First-principles data

Q: What does r²SCAN+U+rVV10 give for CsCaFe$_2$Cl$_8$ in C2/m, No. 12?
A: The magnetisation is 0.29 T and the spin polarisation at Fermi level is -100 %.

Task: estimate the DFT (r2SCAN) result for Ag6(PF6)F6 in R-3.
Answer: magnetisation 0.040 T and spin polarisation at Fermi level -93 %

Task: estimate the r²SCAN+U result for Cs$_2$CeInBr$_6$ in Pmmn, No. 59.
Answer: magnetisation 0.026 T

Task: estimate the DFT (r2SCAN) result for Mn2Pt9Ga in P4/mmm.
Answer: magnetisation 0.60 T and spin polarisation at Fermi level 20 %

Q: What does r²SCAN+U give for CsK$_2$Mo$_3$F$_{12}$ in R$\bar{3}$m, No. 166?
A: The magnetisation is 0.10 T.

Task: estimate the DFT (r2SCAN) result for Hf$_2$Mn$_3$Co in R$\bar{3}$m, No. 166.
Answer: magnetisation 1.01 T and spin polarisation at Fermi level 21 %

Q: What does DFT (r2SCAN) give for BiAmRu$_2$O$_7$ in Imma, No. 74?
A: The magnetisation is 0.50 T and the spin polarisation at Fermi level is 29 %.

Task: estimate the r²SCAN+U+rVV10 result for Fe(AsF3)2(AsF6)2 in P21/c.
Answer: magnetisation 0.15 T

Task: estimate the r²SCAN+rVV10 result for GdTl3Br6 in C2.
Answer: magnetisation 0.21 T

Q: What does r²SCAN+U give for V$_3$P$_6$O$_{20}$ in C222$_1$, No. 20?
A: The magnetisation is 0.14 T.

Task: estimate the r²SCAN+rVV10 result for tantalum disulfide (TaS$_2$) in Fmm2, No. 42.
Answer: magnetisation 0.13 T and spin polarisation at Fermi level -53 %

Q: What does DFT (r2SCAN) give for MnNi$_3$Rh$_4$ in Pmma, No. 51?
A: The magnetisation is 0.59 T and the spin polarisation at Fermi level is -43 %.